crystal; symmetry; case; functional; remark; result
HfNbCoSi2; C2/m; -; r2SCAN; -; shortest interatomic contact 2.214 Å
PdAg2; Pnma; -; HSE06; -; N(E) within ~0.4 eV of EF 0.253 states/eV per atom
NaRa2O6At; Fm-3m, no. 225; neutral copper interstitial defect (Cu_i), 30-atom supercell, referenced to the pure elements; HSE06; doubtful: it includes the strain energy of another functional's geometry; formation enthalpy 3.0 eV
ordered Sn0.125Ge0.875Se0.125Te0.875; P1, no. 1; neutral germanium vacancy (V_Ge) (site 4 of 7), 32-atom supercell, referenced to the pure elements; PBEsol; -; formation enthalpy 0.3 eV
BaAsF; C2/m; (010) surface, 6.7 Å film; HSE06; -; EA 1.9 eV
VTeI; P2_1/m, no. 11; freestanding sheet, 1-layer; HSEsol; -; total magnetic moment per atom 0.7 μB/atom
LaNiGe2; Pnma; (001) surface, 10.5 Å film; HSE06; -; theoretical band gap 0.0 eV
CsVS3; -; (100) film, about 10 Å thick (on the ordered crystal's own axes); HSE06; -; total magnetic moment per atom 0.1 μB/atom
SrInN (1 0 0); P4/nmm, no. 129; 9.6 Å thick layer; vdW-DF2; doubtful: it includes the strain energy of another functional's geometry; γ_surf 0.8 J/m²
GeSb4Te7; P3m1; -; r²SCAN+rVV10; -; "unit-cell edge length a 8.536 Å; c 24.13 Å"
MnSnNi6; Fm-3m, no. 225; -; PBEsol+DMFT; -; "largest long-lived d-shell local moment in the paramagnetic state 3.688 μ_B; max. instantaneous d moment 3.822 μ_B"
Hf2RhAl3; R-3m, no. 166; aluminum-site germanium (Ge_Al), dopant: Ge, 16.7%; LDA; -; N(E) within ~0.4 eV of EF 0.768 states/eV per atom
BaIrGa6; P4/mmm, no. 123; -; vdW-DF2; -; N(E) within ~0.4 eV of EF 0.401 states/eV per atom
Co2BiO6 (11-20); P-31m, no. 162; 4.9 Å thick layer; PBEsol; -; total magnetic moment per atom 0.3 μB/atom
Zr4C2NO; Cmmm; -; HSE06; -; theoretical band gap 0.0 eV
Na2PdH4 (1 0 0); I4/mmm, no. 139; 13.1 Å thick layer; HSE06; -; theoretical smallest direct gap 3.457 eV
Mn2Ge; -; thin (10-10)-oriented layer, thickness ~14 Å, Ti replacing the outermost Mn atoms; PBEsol; -; "N(E) within ~0.2 eV of EF 0.965 states/eV per atom; spin polarization around the Fermi energy -18.83 %; maximum site-projected spin moment 2.361 μ_B"
Zr3Ta3Al2C4; P3m1, no. 156; neutral zirconium vacancy (V_Zr) (site 1 of 3), 36-atom supercell, referenced to the pure elements; OFR2; doubtful: it includes the strain energy of another functional's geometry; formation enthalpy 5.0 eV
Ca4Sn2N; I4_1/amd, no. 141; -; PET-OMAD-S (machine-learned potential); -; cell volume per atom 24 Å³/atom
Ba2LaTaO6; C2/m, no. 12; barium-site strontium (Sr_Ba), on 1 of 8 sublattice sites; PBEsol; -; "theoretical maximum bandgap in the neighbourhood of the Fermi energy 3.619 eV; theoretical HOMO-LUMO energy gap ΔEHL 3.619 eV"
ordered AlP0.8As0.2 (0 1 0); Cm, no. 8; 7.8 Å thick layer; r²SCAN+D4; -; theoretical smallest direct gap 1.838 eV
Nb4RhPt3 (1 1 0); P4/mmm, no. 123; 7.9 Å thick layer; HSE06; doubtful: it includes the strain energy of another functional's geometry; γ_surf 2.7 J/m²
CsCl-type TiCo; -; titanium-site antimony (Sb_Ti), on 1 of 16 sublattice sites; PET-OMat-S (machine-learned potential); -; substitutional energy 0.4 eV
ordered In0.5Ga0.5Te (1 0 1); I4/mcm, no. 140; 7.8 Å thick layer; HSE06; -; VBM depth below vacuum 4.5 eV